tetragonal CsNaSe (No. 129) was studied in HSE06, where its net spin moment equals 0.00 μB/atom. Cr2O5 (Pmmn) was studied in a learned potential, at 300 K with vibrations, on a structure that the potential relaxed and DFT didn't, where its V(300 K) from an ML potential including phonons equals 13.27 Å^3/atom. Within r2SCAN+U, cubic LiFeO2 (No. 227) is found to have an exchange splitting of the conduction band minimum of 3.77 eV. orthorhombic RbCuS2 (No. 63) was studied in r2SCAN, where its calculated smallest direct band-gap energy Eg,dir equals 1.15 eV. monoclinic Ra2OI2 (No. 8) was studied in r2SCAN+rVV10, where its volumetric mass density equals 6.34 g/cc and its cohesive energy equals 4.11 eV per atom. hexagonal KSrPt2P2 (No. 187) was studied in r2SCAN, where its net spin moment equals 0.00 μB/atom. rhombohedral LaGdAl2O6 (No. 155) was studied in r2SCAN, where its net spin moment equals 0.70 μB/atom. Within r2SCAN+rVV10, NiAs-type CrS is found to have a formation enthalpy of -0.88 eV per atom. As measured, CrS (phase not stated) has a formation enthalpy of -155.7 kJ/mol (298 K).